- amorphous In-Ga mixed oxide with a molar In-to-Ga ratio of 1:5, Ga atom (with a share of the trapped electrons; neighbours O at 1.82, 1.86 and 1.91 Å; nearest metal Ga at 2.43 Å; 1.27 Å from the defect) at an O vacancy (charge 0; the missing O was bonded to 1 In and 2 Ga; nearest metals Ga at 1.3 Å, Ga at 1.8 Å, In at 2.4 Å, Ga at 3.3 Å and Ga at 3.6 Å): DFT (r2SCAN) (remark: not checked against measurements; a learned potential made the glass; with the core hole its sign may differ) initial-state gallium 1s core-electron binding energy minus its mean value in the film without defects -0.55 eV, change in the atom's initial-state Ga 1s binding energy on introducing the defect -0.06 eV
- glassy Ga$_2$O$_3$, Ga atom (with a share of the trapped electrons; neighbours O at 1.95, 1.97 and 2.05 Å; nearest metal Ga at 2.46 Å; 1.43 Å from the defect) at an O vacancy (charge 0; the missing O was bonded to 3 Ga; nearest metals Ga at 1.4 Å, Ga at 1.5 Å, Ga at 2.8 Å, Ga at 3.2 Å and Ga at 3.3 Å): DFT (r2SCAN) (remark: not checked against measurements; a learned potential made the glass; with the core hole its sign may differ) initial-state gallium 1s core-electron binding energy minus its mean value in the film without defects 0.41 eV, change in the atom's initial-state Ga 1s binding energy on introducing the defect 0.13 eV